Simulation summary

DFT (LDA) gives Al3AuMg3Si2 (P-62m) a density of states N(E) averaged over approximately EF ± 0.2 eV of 0.288 states/eV per atom. evGW0@r2SCAN gives Sn2FeLiO6 (R3) (remark: not the ground state) a theoretical band gap Eg of 3.8 eV. PET-OMat-S (machine-learned potential) predicts that Ga2In2Ba (I4/mmm) (under 4 GPa pressure) (remark: without LO-TO splitting) has a highest optical phonon frequency at Γ of 220 1/cm. DFT-PBEsol gives ordered TaW0.5Mo0.5 (P4/mmm) a θD from elastic constants of 300.5 K. DFT-PBEsol predicts that CdSbO2Cl (P21/m) has an E_f of -1.3 eV per atom. r2SCAN+D3(BJ)-ATM predicts that SrBa2Cl6 (P-62m) ([1-100]–[0001] shear strain: +3%) has a frequency of the lowest Γ-point optical mode (negative values denote imaginary frequencies) of 56.98 1/cm, an average high-frequency dielectric constant of 3.125 and a direction-averaged n(0) of 1.768. DFT-r2SCAN predicts that Y5Si2O12 (C2/m) has an average distance from the Si site to its 6 nearest neighbors of 1.812 Å. DFT-HSE06 gives lanthanum digermanide (LaGe2) (R-3m) (remark: doubtful: it includes the strain energy of another functional's geometry) an E_f of -0.6 eV per atom.